Calculated properties

Crystal, Space group, observed, Method, ΔEf [eV per atom]
monazite-type CaSO4, P21/c, "CaSO4 (anhydrite (insoluble), Cmcm): formation enthalpy = -342.76 kcal/mol, or -2.4773 eV/atom (298 K)", r2SCAN, -2.4
KMoS2, #13, -, r2SCAN, -1.0
Ta6Co7, #166, -, r2SCAN, -0.1
(N2H4)(As4S4), #5, -, r2SCAN+D4, -0.1